Computed values

With rev-vdW-DF2, we obtain for EtSH adsorbed on bare Ag(111) (coverage 0.87 per nm², intact) a minimum S-Ag distance between adsorbate S and surface Ag of 2.68 Å.